Calculated properties

| Formula | Symmetry | Case | Method | Result |
|---|---|---|---|---|
| Y4Au3Zn | #123 | - | r²SCAN | softest optical mode frequency at q = 0 (negative if unstable) 41.13 cm-1 |
| In7NP6 | I-4m2 | - | GFN1-xTB (tight binding) | softest optical mode frequency at q = 0 (negative if unstable) 35.89 cm-1 |
| Pb3SeTe2 | Immm | - | rev-vdW-DF2 | softest optical mode frequency at q = 0 (negative if unstable) -37.62 cm-1 |
| BiSbSe2Te | #11 | at a pressure of 2 GPa | r2SCAN+D3(BJ) | softest optical mode frequency at q = 0 (negative if unstable) 40.59 cm-1 |
| ZnNbCu4 | #216 | - | r²SCAN | softest optical mode frequency at q = 0 (negative if unstable) 78.28 cm-1 |
| α-VIr | #65 | [100] axis strained uniaxially by -1% | HSE | softest optical mode frequency at q = 0 (negative if unstable) 129.9 cm-1 |
| Sn3Se2Te | #11 | - | MACE-MPA-0 (machine-learned potential) | softest optical mode frequency at q = 0 (negative if unstable) 21.90 cm-1 |
| V2Rh3Ir3 | P-6m2 | - | GGA-PBEsol | softest optical mode frequency at q = 0 (negative if unstable) 90.82 cm-1; e-ph resistivity at 300 K (I ∥ ab) 12.86 μΩ·cm; ρ_ph(300 K) along c 9.121 μΩ·cm; total EPC strength λ 0.251; mean free path of electrons at 300 K 11.61 nm |